Computed values

When the (001) surface of Mn2Fe (I4/mmm) is calculated with r²SCAN, the work function Φ is 3.8 eV.
When the NiPtSi₂ (001) surface (P2₁/m) (without spin polarization) is calculated with r²SCAN, the work function Φ is 4.8 eV.
In the lab, NiSi (Pnma) shows a work function of 4.82 eV. When the MnP-type NiSi (111) surface (without spin polarization) is calculated with r²SCAN, the work function Φ is 4.7 eV.
We ran r2SCAN+rVV10 on the ThSnGe (131) surface (Cmcm) and found that its work function Φ is 3.8 eV.
We ran r2SCAN+rVV10 on the CsCl-type RhGa (110) surface and found that its work function Φ is 5.0 eV.
When the HfGaGe (151) surface (Cmcm) is calculated with r²SCAN, the work function Φ is 4.0 eV.
We ran PBEsol on the CuPSe (100) surface (Pnma) and found that its work function Φ is 4.6 eV.
We ran r²SCAN on the Fe₂Si (01-12) surface (P-3m1) and found that its work function Φ is 4.7 eV.
We ran r²SCAN on the (11-20) surface of Cu2ZrSn (P63/mmc) and found that its work function Φ is 4.6 eV.
When the Ti₂AuBe₂ (100) surface (P4/mbm) is calculated with r²SCAN, the work function Φ is 3.7 eV.
When the Zr₂CuSi₂ (101) surface (C2/m) is calculated with r²SCAN, the work function Φ is 4.0 eV.
We ran r²SCAN on the (331) surface of Nb3Pt (Fm-3m) and found that its work function Φ is 4.3 eV.
When the (101) surface of HfNi2Al5 (I4/mmm) (no spin) is calculated with r²SCAN, the work function Φ is 4.5 eV.
When the Er₂FeGa₈ (101) surface (P4/mmm) is calculated with r²SCAN, the work function Φ is 3.9 eV.
We ran r²SCAN on the (100) surface of Sc5Ge2Sb2 (Cmce) and found that its work function Φ is 4.5 eV.
When the HfZrNiP (111) surface (P2₁/m) (without spin polarization) is calculated with r²SCAN, the work function Φ is 3.8 eV.
When the (114) surface of Pd5Ag2Bi (I4/mmm) is calculated with r²SCAN, the work function Φ is 4.7 eV.
We ran r2SCAN+rVV10 on the CaPtCu (210) surface (Pnma) and found that its work function Φ is 3.6 eV.
When the PrNb₂Ir₂ (105) surface (I4/mmm) is calculated with r²SCAN, the work function Φ is 3.4 eV.
When the alpha-VIr (100) surface (Cmmm) is calculated with r²SCAN, the work function Φ is 4.3 eV.
When the ScPd₆Sn (100) surface (P4/mmm) is calculated with r²SCAN, the work function Φ is 4.5 eV.
Experimentally, Hf (P63/mmc) has a work function of 3.9 eV (commercially pure, 0.2-3% Zr). We ran r2SCAN+rVV10 on the alpha-Hf (0001) surface and found that its work function Φ is 4.6 eV.
When the BaSi₂ (21-31) surface (P6/mmm) is calculated with r²SCAN, the work function Φ is 3.0 eV.
When the Y₂AgTl (211) surface (Fm-3m) is calculated with r²SCAN, the work function Φ is 3.4 eV.
We ran r²SCAN on the Nb₃Tc (331) surface (Fm-3m) and found that its work function Φ is 4.0 eV.
When the Mg₅NbRh₆ (132) surface (Cmmm) is calculated with r²SCAN, the work function Φ is 4.3 eV.
When the W₅Mo₄ (110) surface (I4/mmm) is calculated with r²SCAN, the work function Φ is 4.7 eV.
We ran r²SCAN on the Ti₆NbRh₅ (011) surface (Immm) and found that its work function Φ is 3.6 eV.
We ran r2SCAN+rVV10 on the (001) surface of AuSi (Cmcm) and found that its work function Φ is 5.2 eV.
When the (101) surface of HfTaSi (Fmmm) is calculated with r²SCAN, the work function Φ is 3.7 eV.
When the ScMg₅ (131) surface (Cmmm) is calculated with r²SCAN, the work function Φ is 3.8 eV.
We ran r²SCAN on the MnCo₃Ge₂ (01-12) surface (P-3m1) and found that its work function Φ is 4.6 eV.